Simulation summary

When Ba₃TiS₅(001)/strontium titanate (100) is calculated with r2SCAN+rVV10 with HSE06 band edges, the ΔEv (Ba₃TiS₅ relative to SrTiO₃) is 2.14 eV and the ΔEc (Ba₃TiS₅ relative to SrTiO₃) is 1.01 eV.
We ran r2SCAN meta-GGA on Hf₂B₃ (space group Cmcm) and found that its volume is 11.1 A^3/atom.
We ran r2SCAN+rVV10 on R-3 ZnPdF6(0001) on Fd-3m Si(111) and found that its work of separation per unit area is 4.28 J/m², its closest atomic contact across the interface is 1.60 Å and its dipole-induced potential shift at the interface is 3.60 eV.
When Zr9O10 (space group C2) (partner: Pt(111)) is calculated with r2SCAN+rVV10, the DFT (r2SCAN+rVV10) work of adhesion to the platinum (111) surface is 3.72 J/m², the Wad/W_coh with Pt(111) (r²SCAN+rVV10) is 0.88 and the excess energy per unit area of the interface with platinum (111) at the r²SCAN+rVV10 level is 0.33 J/m².
When vanadium aluminum carbide (0001)/hexagonal gallium nitride (112̄0) is calculated with r2SCAN+rVV10, the closest atomic contact across the interface is 2.18 Å and the dipole-induced potential shift at the interface is 1.20 eV.
When molybdenum trioxide (100)/aluminum titanate (010) is calculated with r2SCAN+rVV10, the work of separation per unit area is 0.253 J/m², the closest atomic contact across the interface is 2.65 Å and the dipole-induced potential shift at the interface is 0.0138 eV.
We ran r2SCAN+rVV10 with HSE06 band edges on I4/mmm Bi2O2Te(103) on Fm-3m PbSe(110) and found that its ΔEv (Bi₂O₂Te relative to PbSe) is -0.214 eV and its ΔEc (Bi₂O₂Te relative to PbSe) is -0.323 eV.
When LuIr₃Ga₂ (space group P6/mmm) is calculated with GGA-PBEsol, the shear modulus of elasticity is 96 GPa and the Young's modulus E is 248 GPa.
When the gallium arsenide/Hg₀.₂₅Zn₀.₇₅S₀.₄₃₇₅Te₀.₅₆₂₅ interface (substrate: GaAs₀.₇₅Sb₀.₂₅(110)) is calculated with HSE06 + spin-orbit coupling, the ΔEv (GaAs relative to Hg₀.₂₅Zn₀.₇₅S₀.₄₃₇₅Te₀.₅₆₂₅) is 0.227 eV, the calculated energy gap of GaAs is 0.927 eV and the calculated energy gap of Hg₀.₂₅Zn₀.₇₅S₀.₄₃₇₅Te₀.₅₆₂₅ is 1.36 eV.
We ran r2SCAN meta-GGA on the silicon(110)–strontium monosilicide interface and found that its interface energy per unit area is 0.686 J/m².
When ordered Mg₁.₅Zn₁.₅InNS₃ (space group Pca2₁) (carriers: electrons) is calculated with HSE06 with spin-orbit coupling where it matters, at 300 K, the conduction-band DOS effective mass from HSE06 is 0.40 m0.
When Fm-3m Pd(100) on P63mc BeO(10-10), fit 4 is calculated with r2SCAN+rVV10, the closest atomic contact across the interface is 2.18 Å and the dipole-induced potential shift at the interface is 0.694 eV.